First-principles data

[PBEsol+SOC] Li2NbVSe4 in P-6m2, (11-20) facet, 3.4 Å slab (remark: doubtful): magnetic moment per atom = 0.23 μB/atom
[HISS] BaMgS2, (001) film, about 9 Å thick (on the ordered crystal's own axes), with Ca for the outermost Ba: theoretical lowest direct band-gap energy E_dir = 3.636 eV
[DFT (PBEsol)] GeBi2Sb2Te7 in P-3m1, Br substituting for Te (next to 3 Sb), 1 in 21 (remark: doubtful: it includes the strain energy of another functional's geometry): substitution energy = -0.16 eV
[DFT (PBEsol)] GaGe2Bi in I-42d, (110) surface, 6.4 Å film: specific surface energy = 0.60 J/m2
[DFT (r2SCAN)] Au3AgSn2 in Cmcm, (1 0 0) facet, 12.0 Å slab: density of states within about 0.2 eV of the Fermi energy = 0.311 states/eV per atom
[DFT (PBEsol)] ScTiPt in P-62m: formation energy = -0.85 eV per atom
[SCAN+rVV10] Sc3SnCN in P-3m1, neutral scandium-site vacancy (VSc) (next to 6 N), 36-site supercell (remark: doubtful): density of states within about 0.4 eV of the Fermi energy = 0.323 states/eV per atom
[PBEsol+D3(BJ)] MgLa2 in Cmcm, (0 0 1) facet, 11.4 Å slab (remark: doubtful: the cells may differ in a second way, such as a distortion that only some of them made, so their differences needn't come from the stated change): work function Φ = 3.19 eV
[DFT (r2SCAN)] CaMgIn in P-62m, (10-10) facet, 20.7 Å slab: work function Φ = 3.15 eV
[DFT (r2SCAN)] SrPd4Bi2 in I4/mcm, neutral palladium-on-bismuth antisite (PdBi), 28-site supercell: density of states within about 0.4 eV of the Fermi energy = 0.488 states/eV per atom
[DFT (PBEsol)] TiMnSb in Pnma, (0 1 0) facet, 3.8 Å slab (remark: doubtful): theoretical bandgap energy = 0.00 eV
[GFN1-xTB (tight binding)] TaW3SSe7 in Cm, neutral selenium-site vacancy (VSe) (site 2 of 7), 24-site supercell (remark: doubtful: the cells may differ in a second way, such as a distortion that only some of them made, so their differences needn't come from the stated change): density of states within about 0.4 eV of the Fermi energy = 0.103 states/eV per atom
[hybrid DFT (HSE06)] Ga2AlP3 in Cc, (010) surface, 5.8 Å film: theoretical lowest direct band-gap energy E_dir = 1.264 eV
[HISS] Zn3SSe2 in Cc: theoretical lowest direct band-gap energy E_dir = 3.051 eV
[hybrid DFT (HSE06)] Ca2Au3InGa4 in P-4m2, cadmium atom occupying a gallium lattice site (CdGa) (site 1 of 3), doped with 12.5% cadmium: density of states within about 0.4 eV of the Fermi energy = 0.354 states/eV per atom
[r²SCAN+SOC] Ba2Ir2BGe2 in C2/m, (010) surface, 6.4 Å film: density of states within about 0.2 eV of the Fermi energy = 0.371 states/eV per atom
[hybrid DFT (HSE06)] ordered Ga1.5Al0.5Se0.5Te2.5 in Cm: formation energy = -0.50 eV per atom
[DFT (LDA)] ZnTaNbN4 in Imma: volume = 11.5 Å^3/atom
[DFT (r2SCAN)] AgCu4Zn8 in C2/m: density of states within about 0.4 eV of the Fermi energy = 0.198 states/eV per atom
[hybrid DFT (HSE06)] BeZnS2 in Pmc21, (0 1 0) facet, 6.3 Å slab: ⟨dNN⟩ = 2.154 Å, distance between the top and bottom atomic planes of the slab = 4.306 Å, minimum nearest-neighbour distance = 2.121 Å
[PET-OMat-S (machine-learned potential)] ordered In0.4Ga0.6P0.2Sb0.8 in R3m, (11-20) facet, 6.5 Å slab: specific surface energy = 0.35 J/m2
[DFT (PBEsol)] Ba4SSe3 in R-3m, (11-20) surface, 11.5 Å film: specific surface energy = 0.68 J/m2
[DFT (PBEsol)] ordered AlP0.2As0.8 in Imm2: compression modulus = 75 GPa
[HISS] Fe2Sb3 in R-3c, (10-11) facet, 5.2 Å slab: magnetic moment per atom = 1.00 μB/atom